tetragonal Ta2Si(101)/cubic TaN(100) interface, fit 2; r2SCAN+rVV10; work per unit area to separate the interface into two free surfaces 3.47 J m⁻²; closest atomic contact across the interface 2.10 Å; contact potential 1.15 eV
Ir(100)/single-layer MoSSe (Se side down); r2SCAN+rVV10; unrelaxed work of separation W_sep 1.62 J m⁻²; monolayer–substrate separation 2.39 Å; WF of the contact 5.75 eV; vacuum level change (sheet-covered minus bare surface) -0.474 eV
hexagonal Nb5N6(10-10)/SiO2(100) [P4_12_12] interface, fit 3; r2SCAN+rVV10; closest atomic contact across the interface 1.72 Å
tetragonal Sn(100)/orthorhombic Au2O3(100) interface; r2SCAN+rVV10; closest atomic contact across the interface 1.99 Å; interface dipole -1.75 eV
cubic YZn(110)/cubic BN(110) interface; r2SCAN+rVV10; closest atomic contact across the interface 2.47 Å; interface dipole -1.19 eV
hexagonal Ti(0001) on top of tetragonal InGaAs2(100) [zincblende (110)]; r2SCAN+rVV10 with HSE06 band edges (remark: this method failed a lab check: a barrier's change between two metals on one substrate); φ_Bn -0.231 eV; φ_Bp 0.790 eV
fcc Ac(111)/delafossite PtCoO2(0001) interface, fit 3; r2SCAN+rVV10; work per unit area to separate the interface into two free surfaces 5.17 J m⁻²; closest atomic contact across the interface 2.63 Å; contact potential -2.06 eV
rhombohedral NaHoS2(10-14)/cubic NaCl(100) interface; r2SCAN+rVV10; work per unit area to separate the interface into two free surfaces 0.771 J m⁻²; closest atomic contact across the interface 2.76 Å; interface dipole 0.817 eV
trigonal MgBr2(0001)/cubic GaAs(111)A, fit 2; r2SCAN+rVV10 with HSE06 band edges; valence band offset (film relative to the substrate) -3.87 eV; conduction band offset (film relative to the substrate) 0.285 eV
NaCl-type ErAs(100)/cubic ScAs(100) interface; r2SCAN+rVV10; work per unit area to separate the interface into two free surfaces 0.783 J m⁻²; closest atomic contact across the interface 2.80 Å; contact potential -0.244 eV
fcc Pt(111) on top of hexagonal Si3N4(0001); r2SCAN+rVV10 with HSE06 band edges (remark: this method failed a lab check: a barrier's change between two metals on one substrate); φ_Bn 4.65 eV; φ_Bp 1.14 eV
P-4m2 InGaAs2(112) [zincblende (110)] on Ia-3 Tm2O3(110); r2SCAN+rVV10 with HSE06 band edges (remark: 4f levels left out); valence band offset (film relative to the substrate) 2.68 eV; conduction band offset (film relative to the substrate) -2.41 eV
cubic Sc2O3(110)/cubic Si(110) interface; r2SCAN+rVV10; work per unit area to separate the interface into two free surfaces 1.26 J m⁻²; closest atomic contact across the interface 1.70 Å; interface dipole -2.59 eV
WC-type MoP(10-11) on top of cubic GaSb(110); r2SCAN+rVV10 with HSE06 band edges (remark: this method failed a lab check: a barrier's change between two metals on one substrate); φ_Bn 0.363 eV; φ_Bp 0.251 eV
trigonal Hf2N2S(0001)/cubic Ge(111) interface; r2SCAN+rVV10; work per unit area to separate the interface into two free surfaces 0.971 J m⁻²; closest atomic contact across the interface 2.03 Å; interface dipole -0.464 eV
P21/c HfO2(10-1) on P21/c La2SiO5(100), fit 2; r2SCAN+rVV10 with HSE06 band edges; valence band offset (film relative to the substrate) -0.0344 eV; conduction band offset (film relative to the substrate) -0.611 eV
matlockite-type PbBrF(001)/rock-salt MgO(100) interface; r2SCAN+rVV10; work per unit area to separate the interface into two free surfaces 0.296 J m⁻²; closest atomic contact across the interface 3.12 Å; interface dipole 0.00997 eV
trigonal SrMg5Sb4 [#164]; r2SCAN+rVV10; adhesion energy per unit area on Mg(0001) calculated with r2SCAN+rVV10 0.57 J m⁻²; interface energy with Mg(0001) (r2SCAN+rVV10) 0.67 J m⁻²; W_ad/W_coh with Mg(0001) (r²SCAN+rVV10) 0.403
scheelite-type HfGeO4(001)/tetragonal SnO2(100); r2SCAN+rVV10 with HSE06 band edges; valence band offset (film relative to the substrate) -0.200 eV; conduction band offset (film relative to the substrate) 3.19 eV
monoclinic NdNbO4(22-1)/cubic Si(111) interface; r2SCAN+rVV10; closest atomic contact across the interface 1.70 Å
α-Al(100)/tetragonal Ba2OTe(001) interface; r2SCAN+rVV10; closest atomic contact across the interface 2.90 Å; interface dipole 1.30 eV
Pt(111)/single-layer ZrNCl; r2SCAN+rVV10; unrelaxed work of separation W_sep 0.422 J m⁻²; monolayer–substrate separation 3.16 Å; WF of the contact 5.84 eV; vacuum level change (sheet-covered minus bare surface) -0.661 eV
cubic ZnSe(110)/perovskite YScO3(100) interface, fit 2; r2SCAN+rVV10; work per unit area to separate the interface into two free surfaces 1.16 J m⁻²; closest atomic contact across the interface 1.97 Å; interface dipole 1.12 eV
hexagonal BeO(10-10)/tetragonal TlInSe2(110); r2SCAN+rVV10 with HSE06 band edges; valence band offset (film relative to the substrate) -3.73 eV; conduction band offset (film relative to the substrate) 4.92 eV
cubic BaF2(111)/orthorhombic La3TaO7(110) interface, fit 2; r2SCAN+rVV10; work per unit area to separate the interface into two free surfaces 0.642 J m⁻²; closest atomic contact across the interface 2.44 Å; interface dipole -0.541 eV
monoclinic CuAl(11-2)/cubic RbI(100) interface; r2SCAN+rVV10 (remark: this method failed a lab check: work of separation); work per unit area to separate the interface into two free surfaces 0.417 J m⁻²
cubic CsH(110)/trigonal Si3N4(10-10); r2SCAN+rVV10 with HSE06 band edges; valence band offset (film relative to the substrate) -0.158 eV; conduction band offset (film relative to the substrate) -3.08 eV
cubic YB6(110)/orthorhombic Si2CN4(100) interface; r2SCAN+rVV10; closest atomic contact across the interface 1.49 Å; interface dipole 0.676 eV
rhombohedral MoS2(0001)/rhombohedral InSe(0001); r2SCAN+rVV10 with HSE06 band edges; valence band offset (film relative to the substrate) 0.177 eV; conduction band offset (film relative to the substrate) 0.464 eV
monolayer GeS on TaN(110); r2SCAN+rVV10 with HSE06 band edges (remark: the sheet didn't stay whole; this method failed a lab check: a barrier's change between two contacts, against spectra); φ_Bn 0.999 eV; φ_Bp 1.40 eV
CaO2 [I4/mmm]; DFT-r2SCAN; formation enthalpy -2.08 eV/atom [expt.: formation enthalpy -157.5 kcal/mol, or -2.277 eV/atom (CaC2 type, 298 K)]
WC-type ZrTe(11-20)/monoclinic As2S3(010) interface; r2SCAN+rVV10; closest atomic contact across the interface 2.51 Å; interface dipole -1.30 eV